Calculations on a Ni atom occupying an Al lattice site in rhombohedral perovskite lanthanum aluminate (spin state with total moment 1 μB for defect charge 0 and 2 μB for defect charge -1) with DD-r2SCAN + one-dimensional multiphonon theory with HSE06 coupling (remark: from an extrapolated curve; other routes probably dominate; such values missed their lab check badly, and real capture can be far faster) yield a direct multiphonon-emission cross section for valence-band hole capture at 300 K, q = -1 of 6.7e-16 cm².

Calculations on HI(ads) → H(ads) + I(ads) over Rh(111) at 9.9 nm⁻² CO precoverage (A = 1.01 nm²) with harmonic transition-state theory on r2SCAN+rVV10//rev-vdW-DF2 (remark: the same calculation in rev-vdW-DF2 missed its lab check on clean surfaces' barriers; the slab's lower magnetic state isn't used) yield a 300 °C reverse rate constant per site at unit coverages, log10(k/s⁻¹) of -2.2.

With r2SCAN, we obtain for an O atom (neighbours Ga at 1.88 Å (which has 5 O), Ga at 1.88 Å (5 O), Ga at 1.93 Å (5 O); 3.79 Å from the defect) at interstitial H (charge -1; as H on metal; nearest metals Ga at 1.6 Å, Ga at 2.1 Å, Ga at 2.5 Å, Ga at 3.0 Å and Ga at 3.7 Å) in amorphous oxide of Ga and Zn in the atomic ratio 5:1 (remark: such values missed their lab check; a learned potential made the glass; usually not the lowest form at this charge; includes a lasting rearrangement of the glass) an electric quadrupole coupling constant C_Q of the O-17 nucleus of 4.42 MHz and a quadrupole asymmetry parameter η of 0.36.

Calculations on a Cl atom (in ClF, which has no bond to the surface; bonded to F) of reacted ClF3 (split into ClF (with no bond to the surface), CH3F (with CH3 from the slab, with no bond to the surface) and F (on Si)) on Si(111), with one CH3 on each top Si atom (coverage 0.87 per nm²) with HSE06 ΔSCF on r2SCAN+rVV10 geometries (remark: not checked against measurements; other products may be lower; less sure, as electrons probably drifted into a level that the hole pulls down; a charge-transfer final state, so the main line may lie higher) yield a Cl 2p3/2 binding energy shift relative to Cl bonded to 3 F in gas-phase ClF<sub>3</sub> of -8.97 eV.